According to DD-r2SCANH with spin-orbit coupling, TlYTe2 (R-3m) has a computed E$_{gap}$ of 1.1 eV. According to DD-r2SCANH with spin-orbit coupling, chalcopyrite copper aluminum sulfide has a computed E$_{gap}$ of 3.5 eV. Experimentally, CuAlS2 (I-42d) has a band gap of 3.5 eV (chalcopyrite, 298 K). According to r2SCAN+rVV10, Sr2SbCl (R-3m) has a computed E$_{gap}$ of 1.2 eV.